1. trigonal HfTiBr₃Cl₃ [P31m, #157], 3:3 superlattice: r²SCAN+D3(BJ) (remark: doubtful: the k-mesh, or the interpolation on it, may be too coarse) spin polarization near the Fermi level 64.00 %, highest spin magnetic moment among all atomic sites 1.222 Bohr magnetons
2. orthorhombic Li₂Au₂Ni [Pmmn, #59], 2:2 superlattice: BEEF-vdW spin polarization near the Fermi level -21.33 %
3. cubic Ti₃Pb [Pm-3n, #223]: rMS-RPBEl spin polarization near the Fermi level 11.91 %, highest spin magnetic moment among all atomic sites 0.452 Bohr magnetons
4. monoclinic VWO₄ [P2₁/m, #11], 4:4 superlattice: DFT-PBEsol spin polarization near the Fermi level 57.22 %, highest spin magnetic moment among all atomic sites 0.995 Bohr magnetons
5. post-perovskite CaIrO₃: OFR2 (remark: doubtful) spin polarization near the Fermi level -13.02 %
6. tetragonal IrCo₄ [I4/m, #87]: DFT-PBEsol spin polarization near the Fermi level -11.89 %, highest spin magnetic moment among all atomic sites 1.222 Bohr magnetons
7. cubic HfPtCo₄ [F-43m, #216]: DFT-PBEsol spin polarization near the Fermi level -63.91 %, highest spin magnetic moment among all atomic sites 1.395 Bohr magnetons
8. Mn₂Ga₂Se₅, 2D sheet, 2L, parallel orientation, Se eclipsing Se: DFT-r2SCAN (remark: doubtful) spin polarization near the Fermi level 76.02 %
9. HfTiI5Br [Cm], 1 + 1 superlattice: rev-vdW-DF2 (remark: doubtful: the k-mesh, or the interpolation on it, may be too coarse) spin polarization near the Fermi level 53.88 %, highest spin magnetic moment among all atomic sites 0.668 Bohr magnetons
10. tetragonal Sc₆Ru₄FeCo [P4/mmm, #123], 1:1 superlattice: DFT-HSE06 spin polarization near the Fermi level -9.76 %, highest spin magnetic moment among all atomic sites 2.979 Bohr magnetons
11. BaCo3Pb2 [P6/mmm]: OFR2 (remark: doubtful) spin polarization near the Fermi level -30.64 %, highest spin magnetic moment among all atomic sites 0.340 Bohr magnetons
12. tetragonal Mn₂Fe₄SnSi [P4/nmm, #129], 2:2 superlattice: rMS-RPBEl (remark: doubtful: the average over energy may be far from the value at the Fermi level itself, and can even change the other way) spin polarization near the Fermi level 67.48 %